According to PBE, FeTaS4 (space group Cmmm) (+1% biaxial strain in the (001) plane) has a V/N of 18.6 Å³/atom.